DFT results

formula & symmetry & case & theory & remark & result \\
\hline
ZrPdGe & Pnma & - & HSE06 + SOC & - & undoped electrical conductivity over relaxation time along the c axis at room temperature 12 ×10¹⁸ per Ω m s; undoped electrical conductivity over relaxation time along the c axis at 600 K 18 ×10¹⁸ per Ω m s; undoped electrical conductivity over relaxation time along the c axis at 900 K 24 ×10¹⁸ per Ω m s \\
AgHg2AlS4 & I-42m & - & HSE06 + SOC & - & σ/τ (undoped, 900 K) 0.00086 ×10¹⁸ per Ω m s \\
trigonal PdMgTeO6 & P-31c, No. 163 & - & r²SCAN & - & average phonon frequency of the Mg atoms 258 cm⁻¹; average phonon frequency of the Pd atoms 281 cm⁻¹; average phonon frequency of the Te atoms 252 cm⁻¹; average phonon frequency of the O atoms 489 cm⁻¹ \\
trigonal ZnHg2S3 & P3m1, No. 156 & hole carriers & r2SCAN + SOC & The undoped crystal's own electrons and holes change the coefficient by 10 μV/K or more up to 10¹⁹ per cm³ at 600 K and up to 10¹⁹ at 900 K, and the second set's often at heavier doping and lower temperature too. Those values, of which some even have their sign reversed, hang on the gap, and on giving electrons and holes the same relaxation time. r2SCAN usually makes a gap too narrow. HSE06 gives these bands a gap of 0.97 eV & maximum power factor per unit relaxation time (PF/τ) at room temperature 9.2 ×10¹⁰ W/(m K² s); maximum power factor per unit relaxation time (PF/τ) at 600 K 20 ×10¹⁰ W/(m K² s); maximum power factor per unit relaxation time (PF/τ) at 900 K 33 ×10¹⁰ W/(m K² s) \\
tetragonal AlAg2BO4 & I-4, No. 82 & hole carriers & HSE06 + SOC & The holes are so heavy that they may hop rather than move in bands, which the calculation assumes & maximum power factor per unit relaxation time (PF/τ) at room temperature 28 ×10¹⁰ W/(m K² s); maximum power factor per unit relaxation time (PF/τ) at 600 K 30 ×10¹⁰ W/(m K² s); maximum power factor per unit relaxation time (PF/τ) at 900 K 30 ×10¹⁰ W/(m K² s) \\
hexagonal AgCaAs & P-62m, No. 189 & hole carriers & HSE06 + SOC & - & Seebeck coefficient α for a doping density of 1e+18/cm³ at 600 K 38 uV/K; Seebeck coefficient α for a doping density of 1e+19/cm³ at 600 K 125 uV/K; Seebeck coefficient α for a doping density of 1e+20/cm³ at 600 K 59 uV/K \\
YFeSi & P4/nmm & - & r²SCAN & - & max. phonon frequency 343 cm⁻¹; centroid of the phonon DOS 202 cm⁻¹; first-moment Debye temperature 387 K; largest gap in the phonon spectrum 8 cm⁻¹; ZPVE 37.5 meV/atom; specific isochoric heat capacity c_v at T = 298 K 0.396 J/g·K \\
rhombohedral RhYSr3O6 & R-3c, No. 167 & O 1s level, reference: IrO2, in space group 136 & r²SCAN & - & E_B referred to the valence-band maximum (VBM) 528.88 eV; core-level shift -1.12 eV; initial-state term of the binding energy shift ΔE_B -2.39 eV; BE shift due to core-hole screening 1.27 eV \\